Simulation summary

Bi$_{2}$Mn$_{2}$CaSrH$_{2}$ [No. 156] / hybrid DFT (HSE06) / maximum local magnetic moment: 3.60 μB / saturation magnetization: 0.00 T / ferromagnetic stabilization energy relative to the lowest competing magnetic order: -72 meV per magnetic atom